{"formula": "a-InGaZnO4 (cooling rate 270 K/ps)", "case": "In atom (bonded to 6 O; 2.70 Å from the defect) at an O vacancy holding two H (charge +2; as one H on metal and a hydroxyl; the missing O was bonded to 1 In, 1 Ga and 2 Zn; nearest metals Ga at 1.8 Å, Zn at 2.1 Å, In at 2.3 Å, Zn at 2.5 Å and Zn at 3.3 Å)", "xc": "r2SCAN meta-GGA", "remark": "not checked against measurements; a learned potential made the glass; without the cell's charged background, about 0.2 eV higher per unit of positive charge; with the core hole its sign may differ", "initial-state In 1s core-level shift (CLS) from the mean In binding energy in the defect-free film [eV]": 0.45, "initial-state In 1s core-level binding energy shift relative to the same atom in the defect-free structure [eV]": 0.50}